First-principles data

Sn3V2S7Se3 [P3m1] by TASK -> magnetic moment 0.1 μB/atom
Zn4CaO5 [I4/mmm] by r2SCAN+D3(BJ) -> electron effective mass 0.22 m_e
In2Al4N3P3 [P3m1] by MACE-MPA-0 (machine-learned potential) -> volume 17 Å³/atom
Zn4MoZr [F-43m], +1% (111) biaxial strain by DFT (PBEsol) (remark: without LO-TO splitting) -> highest zone-center phonon 322 cm-1
TaHfScO6 [P42nm], ε = +4.5% along [100], all other strain components zero by CAM-B3LYP -> calculated band gap 8.1 eV
GaTlSSe [P63mc] by DFT-LDA -> calculated band gap 0.0 eV
AuLiH2 [R-3m], uniaxially strained by -3% along [0001] by r2SCAN meta-GGA -> mean transverse strain 0.818 %
Al4GaInSb6 [P3m1] by r2SCAN meta-GGA -> density 4.677 g/cm³, mean distance to the nearest neighbour 2.686 Å, lattice constant a 4.391 Å, lattice constant c 21.75 Å, mean distance from the Sb site to its first shell of neighbours 2.694 Å
Mg5OTe4 [I-4m2] by DFT (PBEsol) -> formation energy -1.1 eV/atom
VTaCu6S8 [P-4m2] by r2SCAN meta-GGA (remark: without LO-TO splitting) -> highest zone-center phonon 455 cm-1
Zn2IrSr [Cm] by optB86b-vdW -> density of states within about 0.4 eV of the Fermi level 0.489 states/eV per atom
BaCa3Se4 [P63/mmc] by r2SCAN meta-GGA -> hole mass (harmonic mean over directions) 0.459 m_e
Al2Y2Se [R-3m] by PET-OMat-S (machine-learned potential) -> lowest optical phonon at the zone centre (negative if imaginary) 116.7 cm⁻¹
CTiV [P3m1], superlattice with a 3 + 3 repeat by r2SCAN meta-GGA -> formation energy -0.6 eV/atom
NiAu3In2 [P-3m1] by r2SCAN meta-GGA -> volume 18 Å³/atom
Pb4SnS4Se [R-3m], -1% biaxial strain in the (0001) plane by HISS -> volume 26 Å³/atom
Rb4I3BrF4 [Amm2] by HISS -> calculated band gap 3.2 eV
K2ZrBr5I [I4mm] by DFT (PBEsol) (remark: without LO-TO splitting) -> highest zone-center phonon 232 cm-1
SnAg2MgS4 [P-42m] by DFT (PBEsol) -> elastic Debye temperature 222.7 K
InTlFr2Cl6 [Fm-3m] by HSE06 hybrid DFT (remark: without LO-TO splitting) -> highest zone-center phonon 277 cm-1
AuPtBa2 [Amm2] by r2SCAN meta-GGA -> volume 32 Å³/atom
ZnZr2 [C2/m] by r2SCAN+SOC (remark: doubtful: it includes the strain energy of another functional's geometry) -> formation energy -0.2 eV/atom
Zn2MgS3 [R3m] by DFT (PBEsol) -> formation energy -1.0 eV/atom
BeSe (beryllium selenide) [P42/mnm] by GFN1-xTB (tight binding) -> lowest optical phonon at the zone centre (negative if imaginary) 56.72 cm⁻¹